Calculated properties

[ωB97M(2) with measured sublimation enthalpies] reaction Co(iPr-amd)2(g) + 12 Zn(C2H5)2(g) → Co(s) + 12 Zn(g) + 30 C2H4(g) + 4 HCN(g) + 15 H2(g), iPr-amd: N,N'-diisopropylacetamidinate (remark: the same calculation in ωB97M-V missed its lab check): 298 K reaction enthalpy = 36.06 eV